crystal  space group  functional  atomic volume [Å^3/atom]
Ga₄YbSrH₄  P3̄m1  DFT-r2SCAN  14.6
Ca2YCuS4  C2/m  DFT-r2SCAN  21.6